Within WC, β-N4Si3 [P63/m] (ε_biax = -1.5% in the (10-10) plane) is found to have a hole mass (harmonic mean over directions) of 0.987 m_e.